DFT results

rev-vdW-DF2 gives RuCuBC (010) (Amm2) (film thickness 7.0 Å) an electronic DOS in a window of about ±0.2 eV centered on the Fermi energy of 0.731 states/eV per atom.

PBEsol gives the (100) surface of Pt2SnSi (Pmn21) (7.2 Å film) (remark: doubtful) an electronic DOS in a window of about ±0.2 eV centered on the Fermi energy of 0.367 states/eV per atom.

PBEsol predicts that NiCuAl (010) (Imm2) (film thickness 9.8 Å) has an electronic DOS in a window of about ±0.2 eV centered on the Fermi energy of 0.527 states/eV per atom.

PBE gives rutile WO2 (110) (film thickness 10.5 Å) an electronic DOS in a window of about ±0.2 eV centered on the Fermi energy of 0.358 states/eV per atom.

PBEsol gives the (100) surface of NbReSi4 (C2/m) (7.9 Å film) an electronic DOS in a window of about ±0.2 eV centered on the Fermi energy of 0.574 states/eV per atom.

PBEsol predicts that TaSiC2 (R3m) has an electronic DOS in a window of about ±0.2 eV centered on the Fermi energy of 0.388 states/eV per atom and an average Fermi velocity of 3.681 10⁵ m/s.

PBE gives TaMoCN (P3m1) an electronic DOS in a window of about ±0.2 eV centered on the Fermi energy of 0.277 states/eV per atom and an average Fermi velocity of 3.595 10⁵ m/s.

PBEsol predicts that Mn2P2As3Cl3 (P31m) has an electronic DOS in a window of about ±0.2 eV centered on the Fermi energy of 0.170 states/eV per atom, a near-E_F spin polarization of -5.02 % and a highest spin magnetic moment among all atomic sites of 3.877 μB.

r²SCAN gives NiSi2P3 (Imm2) an electronic DOS in a window of about ±0.2 eV centered on the Fermi energy of 0.218 states/eV per atom.

LDA predicts that VMoC (100) (I-4m2) (film thickness 4.2 Å) has an electronic DOS in a window of about ±0.2 eV centered on the Fermi energy of 0.990 states/eV per atom.

r²SCAN predicts that CoPd (001) (C2/m) (film thickness 13.1 Å) has an electronic DOS in a window of about ±0.2 eV centered on the Fermi energy of 0.793 states/eV per atom, a near-E_F spin polarization of -71.06 % and a highest spin magnetic moment among all atomic sites of 2.162 μB.

r²SCAN gives PtNiSi2 (Pmn21) an electronic DOS in a window of about ±0.2 eV centered on the Fermi energy of 0.234 states/eV per atom.